Calculated properties

| Compound | Space group | System | expt. | Method | Remark | Result |
|---|---|---|---|---|---|---|
| Si<sub>7</sub>C<sub>6</sub>Ge | Imm2, No. 44 | +1.6% uniaxial deformation along [001], cell otherwise fixed | - | DFT-PBE | - | DOS near E<sub>F</sub> (about ±0.4 eV) 0.075 states/eV per atom; strain energy E<sub>s</sub> 2.654 meV/atom; uniaxial stress (tension positive) 4.883 GPa |
| W<sub>3</sub>PtS<sub>8</sub> | P-6m2, No. 187 | - | - | PBE+D3(BJ) | - | DOS near E<sub>F</sub> (about ±0.4 eV) 0.247 states/eV per atom |
| Li<sub>7</sub>ZrO<sub>6</sub> | R3, No. 146 | - | - | WC | - | DOS near E<sub>F</sub> (about ±0.4 eV) 0.397 states/eV per atom |
| Al<sub>2</sub>NCl | P3m1, No. 156 | at p = 2 GPa | - | DFT (LDA) | doubtful | DOS near E<sub>F</sub> (about ±0.4 eV) 0.145 states/eV per atom |
| gallium | R-3m, No. 166 | - | - | DFT-r2SCAN | - | DOS near E<sub>F</sub> (about ±0.4 eV) 0.230 states/eV per atom |
| TaVCN | P31m | - | - | DFT-r2SCAN | - | DOS near E<sub>F</sub> (about ±0.4 eV) 0.592 states/eV per atom |
| Ga<sub>2</sub>NAs | Cm, No. 8 | under biaxial strain of +1% in the (001) plane | - | DFT-r2SCAN | - | DOS near E<sub>F</sub> (about ±0.4 eV) 0.052 states/eV per atom; strain energy E<sub>s</sub> 1.860 meV/atom; direction-averaged in-plane stress σ<sub>ip</sub> (positive for tension) 1.850 GPa |
| IrNi<sub>2</sub>Cu | I4/mmm, No. 139 | - | - | DFT-PBE | - | DOS near E<sub>F</sub> (about ±0.4 eV) 1.335 states/eV per atom; spin polarization around the Fermi energy -9.21 %; maximum atom-resolved spin moment 0.436 Bohr magnetons; total energy with respect to the Pmmm-ordered phase -6.631 meV/atom |
| Hf<sub>5</sub>S<sub>6</sub>Se<sub>2</sub>Te<sub>2</sub> | Cm, No. 8 | ε_[100] = +1%, uniaxial | - | r²SCAN+rVV10 | doubtful | DOS near E<sub>F</sub> (about ±0.4 eV) 0.090 states/eV per atom |
| W<sub>2</sub>MoReSe<sub>8</sub> | P3m1, No. 156 | +2% uniaxial deformation along [1-100], cell otherwise fixed | - | PBE+D3(BJ) | - | DOS near E<sub>F</sub> (about ±0.4 eV) 0.253 states/eV per atom; spin polarization around the Fermi energy 17.36 %; maximum atom-resolved spin moment 0.387 Bohr magnetons; strain energy E<sub>s</sub> 2.972 meV/atom; uniaxial stress (tension positive) 2.726 GPa |
| aluminum monoxide | F-43m, No. 216 | - | - | r²SCAN+rVV10 | - | DOS near E<sub>F</sub> (about ±0.4 eV) 0.353 states/eV per atom |
| platinum | - | - | - | DFT-PBE | doubtful | DOS near E<sub>F</sub> (about ±0.4 eV) 1.555 states/eV per atom |
| LuPtBi | P-43m, No. 215 | - | - | DFT-PBE | doubtful | DOS near E<sub>F</sub> (about ±0.4 eV) 0.556 states/eV per atom |
| Si7C4Ge3 | R3m | - | - | rSCAN | - | DOS near E<sub>F</sub> (about ±0.4 eV) 0.223 states/eV per atom |
| Al<sub>8</sub>C<sub>5</sub> | R-3m, No. 166 | - | - | DFT-PBE | - | DOS near E<sub>F</sub> (about ±0.4 eV) 0.226 states/eV per atom |
| Ti3Ta3Al2C4 | P-3m1 | -1.2% biaxial strain in the (0001) plane | - | WC | - | DOS near E<sub>F</sub> (about ±0.4 eV) 0.283 states/eV per atom |
| SnPt<sub>3</sub>SSe<sub>7</sub> | P3m1, No. 156 | under biaxial strain of +0.8% in the (0001) plane | - | GFN1-xTB (tight binding) | - | DOS near E<sub>F</sub> (about ±0.4 eV) 0.430 states/eV per atom; strain energy E<sub>s</sub> 0.327 meV/atom; direction-averaged in-plane stress σ<sub>ip</sub> (positive for tension) 0.472 GPa |
| Ru<sub>4</sub>CoNiAl<sub>6</sub> | Cmmm, No. 65 | - | - | optB86b-vdW | doubtful | DOS near E<sub>F</sub> (about ±0.4 eV) 0.509 states/eV per atom; spin polarization around the Fermi energy -11.47 % |
| Ti<sub>8</sub>C<sub>5</sub> | R-3m, No. 166 | +1.5% biaxial strain parallel to (0001), zero out-of-plane strain | - | DFT-r2SCAN | - | DOS near E<sub>F</sub> (about ±0.4 eV) 0.472 states/eV per atom; strain energy E<sub>s</sub> 8.083 meV/atom; direction-averaged in-plane stress σ<sub>ip</sub> (positive for tension) 6.750 GPa |
| CuAlCr<sub>4</sub>S<sub>8</sub> | F-43m, No. 216 | under biaxial strain of -1% in the (111) plane | - | DFT-PBEsol | doubtful | DOS near E<sub>F</sub> (about ±0.4 eV) 0.148 states/eV per atom; spin polarization around the Fermi energy 26.58 % |
| WSiC<sub>2</sub> | P3m1, No. 156 | +1.12% [11-20]/[0001] shear strain | - | DFT-PBE | - | DOS near E<sub>F</sub> (about ±0.4 eV) 0.333 states/eV per atom |
| TiReS3Se | P3m1 | -2% biaxial strain in the (0001) plane | - | PBE+D3(BJ) | doubtful | DOS near E<sub>F</sub> (about ±0.4 eV) 0.600 states/eV per atom; spin polarization around the Fermi energy 5.58 % |
| Nb2W2Se5Te3 | P3m1 | - | - | DFT (LDA) | - | DOS near E<sub>F</sub> (about ±0.4 eV) 0.439 states/eV per atom |
| Ti<sub>3</sub>V<sub>3</sub>C<sub>4</sub>Si<sub>2</sub> | P3m1, No. 156 | - | - | DFT-PBEsol | - | DOS near E<sub>F</sub> (about ±0.4 eV) 0.455 states/eV per atom |
| W<sub>3</sub>Mo<sub>5</sub>N<sub>8</sub> | C2/m, No. 12 | - | - | DFT-PBEsol | - | DOS near E<sub>F</sub> (about ±0.4 eV) 0.444 states/eV per atom; Voigt–Reuss–Hill shear modulus 247.4 GPa; E<sub>VRH</sub> 613.6 GPa; ν<sub>VRH</sub> 0.240; longitudinal acoustic velocity (polycrystalline average) 7.743 km/s; v<sub>t</sub> (polycrystal) 4.529 km/s |
| CoPt<sub>2</sub>Ni<sub>3</sub>Si<sub>6</sub> | P4mm, No. 99 | - | - | DFT-r2SCAN | - | DOS near E<sub>F</sub> (about ±0.4 eV) 0.250 states/eV per atom |
| MoTaSi2 | Pmm2 | at 2.5 GPa | - | r²SCAN+SOC | - | DOS near E<sub>F</sub> (about ±0.4 eV) 0.517 states/eV per atom |
| Co<sub>3</sub>NiSi<sub>8</sub> | Pm-3m, No. 221 | ε_[001] = +2.4%, uniaxial | - | WC | - | DOS near E<sub>F</sub> (about ±0.4 eV) 0.307 states/eV per atom |
| RbCoF3 | Pm-3m | - | RbCoF3 (phase not stated): ordered moment 3 μB (for Co, 4.2 K) | DFT-PBEsol | doubtful | DOS near E<sub>F</sub> (about ±0.4 eV) 0.770 states/eV per atom; maximum atom-resolved spin moment 2.457 Bohr magnetons |
| TiV3O8 | C2/m | +1.5% shear strain between [100] and [010] | - | DFT (LDA) | - | DOS near E<sub>F</sub> (about ±0.4 eV) 0.566 states/eV per atom; spin polarization around the Fermi energy 56.49 %; maximum atom-resolved spin moment 0.872 Bohr magnetons |
| Ta2Si4C5 | R-3m | - | - | DFT (LDA) | - | DOS near E<sub>F</sub> (about ±0.4 eV) 0.183 states/eV per atom |
| Mo3WSi8 | Immm | +1.5% biaxial strain in the (010) plane | - | DFT-r2SCAN | - | DOS near E<sub>F</sub> (about ±0.4 eV) 0.092 states/eV per atom; strain energy E<sub>s</sub> 9.051 meV/atom; direction-averaged in-plane stress σ<sub>ip</sub> (positive for tension) 7.199 GPa |